Calculated properties

Task: estimate the DFT (PBEsol) result for the point defect Al_Cr in rock-salt CrN (Fm-3m) (25% Al) (remark: not the ground state).
Answer: density of states within about 0.4 eV of the Fermi level 0.710 states/eV per atom, spin polarisation near the Fermi level 70.45 %, net spin moment of the cell 7.535 μB and largest spin moment on one atom 2.190 μB

Q: What does DFT (r2SCAN) give for the point defect W_Ta in TaMo2CrN2 (P4mm) (1 in 4) (remark: doubtful)?
A: The density of states within about 0.4 eV of the Fermi level is 0.403 states/eV per atom, the spin polarisation near the Fermi level is 19.35 %, the net spin moment of the cell is 7.828 μB and the largest spin moment on one atom is 2.469 μB.

Q: What does rVV10 give for the point defect C_N in ThNAt (P4/nmm) (1 in 8)?
A: The net spin moment of the cell is 1 μB and the largest spin moment on one atom is 0.407 μB.

Task: estimate the DFT (PBEsol) result for Cr4VTe8 (P-3m1).
Answer: lattice constant a 7.750 Å and lattice constant c 5.900 Å